| compound | symmetry | lab value | method | formation energy [eV per atom] |
|---|---|---|---|---|
| tetragonal LaTa2Ru3 | P4/mmm, no. 123 | - | r2SCAN | -0.38 |
| cubic Ca3Pb | Pm-3m, no. 221 | - | r2SCAN | -0.48 |
| triclinic V4O3F9 | P1, no. 1 | - | r2SCAN+U | -2.96 |
| CuMgScSe3 | P21/m | - | r2SCAN | -1.28 |
| NpSiH | Cmcm | - | r2SCAN | -0.67 |
| monoclinic Cu2RhO2(SeO4) | C2/c, no. 15 | - | r2SCAN+U | -0.77 |
| triclinic NaAuSiH6 | P1, no. 1 | - | r2SCAN+rVV10 | -0.03 |
| cubic Cs3Bi | Fm-3m, no. 225 | - | r2SCAN+rVV10 | -0.54 |
| monoclinic PtSe2Br2 | C2/m, no. 12 | - | r2SCAN+rVV10 | -0.38 |
| tetragonal Mn5Ga2Si | I4/mmm, no. 139 | - | r2SCAN | -0.21 |
| monoclinic FeO(SO4) | C2/c, no. 15 | - | r2SCAN+U | -1.34 |
| UGe2 | Cmmm | formation enthalpy = -20.9 kcal/mol (298 K) | r2SCAN | -0.40 |
| cubic TaMn4Zn | F-43m, no. 216 | - | r2SCAN | 0.06 |
| trigonal Cs2TiTa6O18 | P-3m1, no. 164 | - | r2SCAN | -3.08 |
| LaY14Mg | Amm2 | - | r2SCAN | 0.06 |
| monoclinic HgCrPuO6 | C2/c, no. 15 | - | r2SCAN+U | -1.84 |
| monoclinic Cs2Au2Tl | C2/c, no. 15 | - | r2SCAN | -0.28 |
| orthorhombic CaY2Se3 | Immm, no. 71 | - | r2SCAN | -2.10 |
| orthorhombic Sr4NiZn3 | Pmm2, no. 25 | - | r2SCAN | -0.14 |
| La2Ni2GeSi | P4mm | - | r2SCAN | -0.72 |
| tetragonal CaLaMg2Ni | P4/mmm, no. 123 | - | r2SCAN | -0.13 |
| triclinic C12H12N2O8S | P-1, no. 2 | - | r2SCAN+rVV10 | -0.52 |
| triclinic Y6FeI10 | P-1, no. 2 | - | r2SCAN+rVV10 | -1.33 |
| Co5Rh | Amm2 | - | r2SCAN | 0.04 |